Calculated properties

r2SCAN predicts that BiCuOSe [P4/nmm] has a cell volume per atom of 17.3 A^3/atom.